Relaxed structures from a DFT study of the aqueous cleavage of the Si-O bond of SiF3-OSi(OH)3 (a cluster model of SiO2) by H3PO4; 1 further explicit water

They can include metastable forms and fragments. Learned potentials proposed many of the starting structures.

The reactants' complex (3 F, 8 H, 9 O, 1 P and 2 Si atoms, singlet), relaxed in B3LYP-D4 in a continuum of water:
23
pbc="F F F"
O 0.515 -1.564 0.709
Si 0.633 -0.435 1.886
O -0.821 -0.065 2.5
O 1.519 -0.925 3.152
O 1.32 0.892 1.187
Si 1.24 2.313 0.499
F 2.619 3.076 0.677
F 0.128 3.248 1.129
F 0.979 2.241 -1.06
O -1.937 -1.608 -0.457
P -2.006 -0.109 -0.951
O -3.457 0.06 -1.533
O -1.062 0.022 -2.198
O -1.759 0.878 0.127
O 1.362 -0.96 -1.774
H 0.97 -1.399 -0.159
H -1.419 0.317 1.815
H 2.391 -1.323 3.011
H -1.093 -1.804 0.031
H -3.687 -0.499 -2.298
H -0.122 -0.316 -2.078
H 1.589 -1.709 -2.349
H 2.096 -0.329 -1.866

The products' complex (3 F, 8 H, 9 O, 1 P and 2 Si atoms, singlet), relaxed in B3LYP-D4 in a continuum of water:
23
pbc="F F F"
O -0.007 -3.994 -0.07
Si -0.03 -2.373 0.056
O -0.87 -1.871 1.388
O 1.524 -1.945 0.058
O -0.903 -1.632 -1.134
Si 1.607 2.078 -0.379
F 2.922 2.793 -1.129
F 1.762 3.043 0.918
F 0.603 2.622 -1.54
O -1.918 0.791 -0.874
P -1.33 1.347 0.455
O -1.859 0.549 1.674
O -1.951 2.755 0.679
O 0.181 1.306 0.443
O 2.287 0.568 -0.42
H -0.839 -4.489 -0.012
H -0.591 -2.206 2.256
H 1.775 -0.994 -0.083
H -1.581 -0.131 -1.098
H -1.545 -0.409 1.675
H -1.767 3.443 0.013
H 3.171 0.535 -0.819
H -0.643 -1.786 -2.057

An intermediate (3 F, 8 H, 9 O, 1 P and 2 Si atoms, singlet), relaxed in B3LYP-D4 in a continuum of water:
23
pbc="F F F"
O 1.122 1.121 -1.679
Si 0.705 1.826 -0.262
O 1.35 3.317 -0.271
O -0.942 1.829 -0.21
O 1.175 1.002 1.042
Si 1.218 -0.413 1.869
F 0.077 -0.731 2.987
F 2.23 0.196 3.047
F 2.31 -1.543 1.468
O 0.121 -1.211 0.627
P -1.348 -1.509 0.395
O -1.568 -2.003 -1.037
O -1.917 -2.673 1.27
O -2.22 -0.261 0.744
O -0.212 -0.987 -2.841
H 2.033 1.184 -2.005
H 1.344 3.853 0.537
H -1.444 2.326 -0.875
H -0.969 -1.573 -1.816
H 0.297 -0.232 -2.455
H -1.98 -2.51 2.229
H 0.454 -1.613 -3.168
H -1.837 0.605 0.405

An intermediate (3 F, 8 H, 9 O, 1 P and 2 Si atoms, singlet), relaxed in B3LYP-D4 in a continuum of water:
23
pbc="F F F"
O -1.461 -1.829 -0.27
Si 0.107 -2.01 0.233
O 0.253 -3.366 1.121
O 1.147 -2.138 -1.033
O 0.507 -0.655 0.965
Si 1.28 0.864 0.841
F 2.491 0.425 1.897
F 0.319 1.552 2.059
F 2.028 2.323 0.516
O -1.831 2.796 -1.48
P -1.457 1.645 -0.493
O -2.293 0.48 -1.067
O -1.977 2.036 0.931
O 0.023 1.365 -0.448
O 2.319 0.199 -0.616
H -1.968 -2.591 -0.593
H -0.376 -3.548 1.835
H 1.155 -2.882 -1.652
H -1.508 3.685 -1.241
H -2.018 -0.455 -0.77
H -1.265 1.953 1.617
H 2.036 -0.669 -1.008
H 2.491 0.822 -1.343

An intermediate (3 F, 8 H, 9 O, 1 P and 2 Si atoms, singlet), relaxed in B3LYP-D4 in a continuum of water:
23
pbc="F F F"
O -2.198 0.125 0.267
Si -1.261 1.041 1.242
O -0.932 2.421 0.473
O -1.887 1.322 2.704
O 0.146 0.197 1.641
Si 1.679 -0.266 0.532
F 2.921 -0.763 -0.436
F 2.213 1.288 0.691
F 2.368 -0.769 1.955
O 0.177 -1.975 -2.025
P 0.091 -0.491 -2.084
O -1.351 0.099 -2.297
O 0.908 0.031 -3.324
O 0.615 0.176 -0.783
O 0.91 -1.986 0.458
H -2.499 -0.753 0.554
H -0.522 2.395 -0.406
H -2.762 1.725 2.813
H 0.622 -2.254 -0.47
H -1.874 0.112 -1.452
H 0.88 0.992 -3.486
H 1.443 -2.702 0.845
H 0.315 0.035 2.587
